Computed values

[r2SCAN] B2 TiRu (Pm-3m), +4.5% shear strain between [001] and [110]: frequency of the lowest Γ-point optical mode (negative values denote imaginary frequencies) = 216.6 cm-1
[PET-MAD-S 1.6 (machine-learned potential)] triclinic ordered SrGaAlTe2.5S1.5 (P1, No. 1): compression modulus = 27 GPa